Calculated properties

With LDA, we obtain for Zr3PtS6Se2 (No. 12) a calculated direct band gap of 0.576 eV.

With mTASK, we obtain for YAl2GaN4 (No. 65) a calculated direct band gap of 3.515 eV.